Simulation summary

1. Zn2PdNiRh2Ca4 [#8]: DFT-PBEsol bulk modulus 76 GPa
2. BaCuGe3 [I4mm]: MACE-MPA-0 (machine-learned potential) bulk modulus 56 GPa